| compound | space group | system | functional | remark | result |
|---|---|---|---|---|---|
| (11-20)-oriented CaYTeSe surface | R3m | 6.3 Å thick | r2SCAN+rVV10 | doubtful: it includes the strain energy of another functional's geometry | E_surf 0.94 J/m2 |
| MoWSi2Ge2 | Cmmm | - | optB88-vdW | - | mean density of states in a window of roughly ±0.4 eV centred on EF 0.187 states/eV per atom |